Q: What does r2SCAN+rVV10 give for manganese chloride (MnCl) [P-3m1]?
A: The largest local moment is 4.20 Bohr magnetons, the magnetic polarization J is 0.00 T and the min(E_non-FM) − EFM is -206.6 meV per magnetic atom.

Task: estimate the r²SCAN result for MnFePt2 intermetallic [P4/mmm].
Answer: largest local moment 3.93 Bohr magnetons, magnetic polarization J 0.00 T, abs((N_↑ − N_↓)/(N_↑ + N_↓)) at EF 0.0 % and min(E_non-FM) − EFM -81 meV per magnetic atom

Task: estimate the r2SCAN+U result for Mn2S3O12 [P21/c] (remark: the magnetic order is undecided).
Answer: largest local moment 3.39 Bohr magnetons and magnetic polarization J 0.45 T

Q: What does r2SCAN+U give for potassium nickel fluoride (K3NiF6) [C2/m]?
A: The largest local moment is 0.91 Bohr magnetons, the magnetic polarization J is 0.00 T and the min(E_non-FM) − EFM is -80 meV per magnetic atom.

Task: estimate the r2SCAN+U result for cesium cobalt fluoride (CsCo2F7) [P4/mmm] (remark: the magnetic order is undecided).
Answer: largest local moment 3.08 Bohr magnetons and magnetic polarization J 0.00 T

Q: What does r2SCAN+rVV10 give for potassium molybdenum chloride (K2MoCl4) [P4/mmm]?
A: The largest local moment is 0.74 Bohr magnetons, the magnetic polarization J is 0.00 T and the min(E_non-FM) − EFM is -123 meV per magnetic atom.

Task: estimate the r²SCAN result for Mn6LaSiO12 [R-3].
Answer: largest local moment 3.66 Bohr magnetons, magnetic polarization J 0.06 T, abs((N_↑ − N_↓)/(N_↑ + N_↓)) at EF 99 % and min(E_non-FM) − EFM -7 meV per magnetic atom

Q: What does r2SCAN+U give for iron gold fluoride (FeAuF6) [R-3]?
A: The largest local moment is 4.00 Bohr magnetons, the magnetic polarization J is 0.33 T and the min(E_non-FM) − EFM is 65 meV per magnetic atom.

Task: estimate the r²SCAN result for potassium manganese zinc arsenide (KMn2Zn2As3) [P4mm].
Answer: largest local moment 3.95 Bohr magnetons, magnetic polarization J 0.00 T and min(E_non-FM) − EFM -411 meV per magnetic atom

Task: estimate the r2SCAN+U result for barium molybdenum rhenium oxide (Ba2MoReO6) [Fm-3m].
Answer: largest local moment 1.56 Bohr magnetons, magnetic polarization J 0.09 T and abs((N_↑ − N_↓)/(N_↑ + N_↓)) at EF 100 %

Q: What does r²SCAN give for Mn5Sb2O12 [R-3]?
A: The largest local moment is 4.05 Bohr magnetons, the magnetic polarization J is 0.00 T and the min(E_non-FM) − EFM is -25.9 meV per magnetic atom.

Task: estimate the r2SCAN+U result for barium manganese niobium oxide (Ba4Mn2Nb2O11) [Pm].
Answer: largest local moment 3.90 Bohr magnetons, magnetic polarization J 0.00 T and min(E_non-FM) − EFM -105 meV per magnetic atom

Q: What does GGA-PBE give for EuIn2 intermetallic [P-3m1]?
A: The largest local moment is 6.88 Bohr magnetons, the magnetic polarization J is 0.98 T, the abs((N_↑ − N_↓)/(N_↑ + N_↓)) at EF is 31 % and the min(E_non-FM) − EFM is 3 meV per magnetic atom.

Q: What does GGA-PBE give for chromium fluoride (Cr5F14) [P4/m]?
A: The largest local moment is 2.86 Bohr magnetons, the magnetic polarization J is 0.00 T and the min(E_non-FM) − EFM is -111 meV per magnetic atom.

Task: estimate the r²SCAN result for Ta3VC4 [I4/mmm].
Answer: largest local moment 1.16 Bohr magnetons, magnetic polarization J 0.00 T, abs((N_↑ − N_↓)/(N_↑ + N_↓)) at EF 0.0 % and min(E_non-FM) − EFM -102 meV per magnetic atom

Q: What does r²SCAN give for zirconium titanium ruthenium antimonide (Zr2TiRu3Sb3) [I-4m2]?
A: The largest local moment is 0.60 Bohr magnetons, the magnetic polarization J is 0.00 T, the abs((N_↑ − N_↓)/(N_↑ + N_↓)) at EF is 0.0 % and the min(E_non-FM) − EFM is -7 meV per magnetic atom.

Q: What does r²SCAN give for Fe2Ru(CN)6 [P-31m]?
A: The largest local moment is 3.43 Bohr magnetons and the magnetic polarization J is 0.00 T.

Task: estimate the r2SCAN+U result for strontium manganese chloride (SrMnCl5) [Pmmm].
Answer: largest local moment 3.73 Bohr magnetons, magnetic polarization J 0.00 T and min(E_non-FM) − EFM -35 meV per magnetic atom

Task: estimate the GGA-PBE result for V3B2O8 [R3m].
Answer: largest local moment 0.17 Bohr magnetons, magnetic polarization J 0.00 T, abs((N_↑ − N_↓)/(N_↑ + N_↓)) at EF 0.0 % and min(E_non-FM) − EFM -1 meV per magnetic atom

Task: estimate the r²SCAN result for zinc cobalt tin selenide (ZnCoSnSe4) [I-42m].
Answer: largest local moment 2.27 Bohr magnetons, magnetic polarization J 0.00 T and min(E_non-FM) − EFM -116 meV per magnetic atom

Q: What does r²SCAN give for yttrium nickel silicide (Y6NiSi2) [P-62m]?
A: The largest local moment is 0.26 Bohr magnetons, the magnetic polarization J is 0.14 T, the abs((N_↑ − N_↓)/(N_↑ + N_↓)) at EF is 83 % and the min(E_non-FM) − EFM is 82 meV per magnetic atom.

Q: What does r2SCAN+rVV10 give for ruthenium technetium chloride (RuTcCl6) [P-31m]?
A: The largest local moment is 1.78 Bohr magnetons, the magnetic polarization J is 0.00 T and the min(E_non-FM) − EFM is -120.6 meV per magnetic atom.

Q: What does r2SCAN+U give for chromium vanadium molybdenum oxide (CrVMoO7) [R3]?
A: The largest local moment is 2.34 Bohr magnetons, the magnetic polarization J is 0.00 T and the min(E_non-FM) − EFM is -1 meV per magnetic atom.

Task: estimate the GGA-PBE result for La3Y4Pd3 intermetallic [P63mc].
Answer: largest local moment 0.05 Bohr magnetons, magnetic polarization J 0.02 T, abs((N_↑ − N_↓)/(N_↑ + N_↓)) at EF 0.0 % and min(E_non-FM) − EFM 0.0 meV per magnetic atom